compound  system  functional  remark  ΔG‡ at 25 °C (maximum rise in G from the reactants or any prior minimum) [kJ mol⁻¹]  lg(k/s⁻¹) per bond from Eyring theory at 25 °C and c(etchant) = 1 mol/L
aqueous Si(OSiH₃)(OH)₂-OSiH₃ + HF₂⁻ reaction (Si–O cleavage, SiO₂ cluster model)  no further explicit waters, etchant at 1 mol/L, associative path  r²SCAN-D4/SMD//B3LYP-D4  this method missed its lab check; with so few waters the barrier may be far off  38.4  6.1